Computed values

* hexagonal Nb3Te4 (P63/m, hexagonal), Se_Te defect (6-fold site), 1-in-16 replacement: r²SCAN substitution energy -0.75 eV
* cubic GaCuLaMg (F-43m, cubic), In_Mg defect, 1-in-8 replacement: PET-OMat-S (machine-learned potential) substitution energy -0.20 eV
* tetragonal Ni2NbSi2 (I4/mmm, tetragonal), Cu_Ni defect, 1-in-10 replacement: HSE substitution energy 0.85 eV
* rhombohedral SnSTe (R3m, rhombohedral), Hf_Sn defect (3-fold site), 1-in-8 replacement: AM05 (remark: doubtful: it includes the strain energy of another functional's geometry) substitution energy -2.47 eV
* tetragonal AlPt3 (I4/mcm, tetragonal), W_Pt defect (site 1 of 2), 1-in-24 replacement: r2SCAN+SOC substitution energy 1.18 eV
* tetragonal InAgPt6 (P4/mmm, tetragonal), Mg_Ag defect, 1-in-4 replacement: r²SCAN substitution energy -2.43 eV
* triclinic Zn4Cd2STe5 (P1, triclinic), Al_Zn defect (site 2 of 4), 1-in-8 replacement: GGA-PBEsol (remark: doubtful) substitution energy 0.98 eV
* Ti6Pt7Al16 (Fm-3m), Ni substituting for Pt (site 1 of 2), 1 in 7: GGA-PBEsol substitution energy 1.01 eV
* chalcopyrite copper aluminum disulfide (I-42d, tetragonal), Fe_Cu defect, 1-in-8 replacement: GGA-PBEsol substitution energy 1.20 eV
* monoclinic ordered Mg0.25Cd0.5Hg0.25S (Pm, monoclinic), Bi_Mg defect, 1-in-4 replacement: HSE (remark: doubtful: it includes the strain energy of another functional's geometry) substitution energy 4.31 eV
* trigonal Bi2In2Se5 (P-3m1, trigonal), Ga_In defect, 1-in-14 replacement: r2SCAN+D3(BJ) (remark: doubtful: it includes the strain energy of another functional's geometry) substitution energy 0.20 eV
* Ge3Si (C2), Al substituting for Si (next to 3 Ge and 1 Si), 1 in 6: OFR2 (remark: doubtful: it includes the strain energy of another functional's geometry) substitution energy 0.45 eV
* Cr3Si-type RhNb3, Cu_Rh defect, 1-in-8 replacement: MS0 (remark: doubtful: it includes the strain energy of another functional's geometry) substitution energy 1.60 eV
* tetragonal potassium niobate, Ge_Nb defect, 1-in-8 replacement: PET-OMat-S (machine-learned potential) (remark: doubtful: it relaxed to a cell whose proportions differ from the given one's by over 8%) substitution energy 5.41 eV
* Li2PbSnS2Se2 (C2), O substituting for S, 1 in 8: HSE substitution energy -1.10 eV
* permingeatite (Cu3SbSe4), Ru_Sb defect, 1-in-4 replacement: r2SCAN+SOC (remark: doubtful: it includes the strain energy of another functional's geometry) substitution energy 0.42 eV
* tetragonal Ni7Cr (P4/mmm, tetragonal), substitutional vanadium on the Cr site, 1-in-4 replacement: r²SCAN (remark: doubtful: it includes the strain energy of another functional's geometry) substitution energy -1.22 eV
* cubic InCu4La (F-43m, cubic), Ba_La defect, 1-in-4 replacement: r²SCAN substitution energy 1.69 eV
* orthorhombic In5Ag2Ca (Immm, orthorhombic), Zn_Ag defect, 1-in-6 replacement: DFT-LDA (remark: doubtful: it includes the strain energy of another functional's geometry) substitution energy 0.39 eV
* monoclinic ordered CdSe0.25Te0.75 (Pc, monoclinic), S_Te defect (site 2 of 3), 1-in-12 replacement: r2SCAN+rVV10 substitution energy -0.55 eV
* FeSi-type AlPd, Ir_Al defect, 1-in-16 replacement: optB88-vdW (remark: doubtful: it includes the strain energy of another functional's geometry) substitution energy 2.40 eV
* hexagonal Ti3C2Si (P63/mmc, hexagonal), Al_Ti defect (6-fold site), 1-in-24 replacement: rMS-RPBEl (remark: doubtful: it includes the strain energy of another functional's geometry) substitution energy 2.83 eV
* monoclinic Mo3TiS2Te6 (Pm, monoclinic), Bi_Mo defect (next to 2 S and 4 Te), 1-in-6 replacement: SevenNet-0 (machine-learned potential) (remark: doubtful: it includes the strain energy of another functional's geometry) substitution energy 1.77 eV
* tetragonal InPdTiMg (P4mm, tetragonal), Ge_In defect, 1-in-8 replacement: PET-OMAD-S (machine-learned potential) substitution energy -0.17 eV